CuCd₂AlS₄ (I4̄, No. 82); HSE06 (remark: doubtful: the differences between the cells may be largely numerical noise or rounding); bulk modulus: 84 GPa
Sr4Ag4Te3SBr4 (I4mm); PET-OMAD-S (machine-learned potential); bulk modulus: 36 GPa
AgBrCl (Cm, No. 8); rVV10; bulk modulus: 26 GPa
ZrPd₅Ag₂ (I4/mmm, No. 139); PET-MAD-S 1.6 (machine-learned potential); bulk modulus: 129 GPa
NbMo₄Cr (P4/mmm, No. 123); MACE-MPA-0 (machine-learned potential); bulk modulus: 291 GPa
FePd₅Cu₆ (Immm, No. 71); PBEsol; bulk modulus: 182 GPa
YBiO₂Se (Cmcm, No. 63); PBEsol; bulk modulus: 85 GPa
Ba₂La₂SbAs (Cmcm, No. 63); PET-OMat-S (machine-learned potential); bulk modulus: 30 GPa